{"formula": "ordered Cd0.2Hg0.8Se0.4Te0.6", "sg": "I-4m2", "xc": "Stillinger-Weber (force field)", "minimum optical phonon frequency ω_min at the Γ point (imaginary modes negative) [cm⁻¹]": 31.92}
{"formula": "Mg4CoSTe4", "sg": "I-4", "xc": "GGA-PBEsol", "harmonic mean of the directional hole effective masses [m_e]": 1.495, "highest spin moment of any atom [μ_B]": 2.124}
{"formula": "Ti2HfC", "sg": "P63/mmc", "xc": "PET-OMat-S (machine-learned potential)", "minimum optical phonon frequency ω_min at the Γ point (imaginary modes negative) [cm⁻¹]": 31.53}
{"formula": "FeBr3", "sg": "R-3", "case": "under 2 GPa", "experiment": "FeBr3 (hexagonal, R-3) at ambient pressure: density = 4.5 g/cm³; FeBr3 (α-TiCl3 type, R-3) at ambient pressure: a = 6.42, c = 18.4 Å (X-ray diffraction)", "xc": "r2SCAN+rVV10", "a-axis length [Å]": 6.281, "unit-cell parameter c [Å]": 17.50, "D_calc [g/cm^3]": 4.924, "average nearest-neighbor distance [Å]": 2.516, "shortest center-to-vertex distance in the Fe coordination polyhedron [Å]": 2.516, "largest Fe–ligand distance in the first coordination shell [Å]": 2.519}
{"formula": "Pt10InPb", "sg": "Pmmm", "xc": "PET-MAD-S 1.6 (machine-learned potential)", "remark": "without LO-TO splitting", "maximum zone-center phonon frequency (no LO-TO splitting) [cm⁻¹]": 176}
{"formula": "Sb2O2Te", "sg": "I4/mmm", "xc": "GGA-PBEsol", "density of electronic states g(E) within roughly 0.2 eV on either side of the Fermi level [states/eV per atom]": 0.100, "modulus of rigidity (Hill average) [GPa]": 33.04, "isotropic Young's modulus in the Voigt–Reuss–Hill (VRH) scheme [GPa]": 87.65, "elastic constant C11 [GPa]": 148.1, "elastic constant C12 [GPa]": 89.96, "elastic constant C13 [GPa]": 53.83}
{"formula": "Cr2Pt9Cu", "sg": "P4/mmm", "xc": "vdW-DF2", "magnetic moment [μB per atom]": 0.39}
{"formula": "KMnVF6", "sg": "P312", "xc": "GGA-PBEsol", "magnetic moment [μB per atom]": 0.78}
{"formula": "Ti3Si4C7", "sg": "R3m", "case": "biaxially strained by +2.4% in the (0001) plane, cell otherwise fixed", "xc": "SevenNet-l3i5+D3(BJ) (machine-learned potential)", "energy relative to the unstrained structure [meV per atom]": 15.63, "half-trace of the in-plane stress tensor (compression negative) [GPa]": 8.948}
{"formula": "Ag2CdGeSeTe3", "sg": "Aem2", "case": "Cm order with 42% unlike pairs", "xc": "PET-OMat-S (machine-learned potential)", "speed of sound (shear waves, polycrystal) [km s⁻¹]": 1.545, "Debye temperature derived from elastic moduli [K]": 163.4}
{"formula": "Mo2PtCo5", "sg": "Amm2", "xc": "mBEEF", "magnetic moment [μB per atom]": 0.56}
{"formula": "SrHfSe3", "sg": "Cmcm", "xc": "GGA-PBEsol", "calculated band-gap energy [eV]": 0.37}
{"formula": "N3Cl", "sg": "Cmc21", "case": "under 4 GPa", "xc": "r2SCAN+D3(BJ)", "harmonic mean of the directional hole effective masses [m_e]": 5.415}
{"formula": "WO2", "sg": "Pbca", "xc": "r²SCAN", "R at 589 nm [%]": 28.77, "optical constant n at 589 nm": 2.851, "imaginary part of the refractive index at 589 nm": 1.086, "optical constant n at 193 nm": 1.698, "imaginary part of the refractive index at 193 nm": 1.073}
{"formula": "La6AsP4Bi", "sg": "C2/m", "xc": "GGA-PBEsol", "density of electronic states g(E) within roughly 0.4 eV on either side of the Fermi level [states/eV per atom]": 0.242}
{"formula": "Li4HF3", "sg": "Pm-3m", "xc": "WC", "effective mass of electrons [m_e]": 1.21}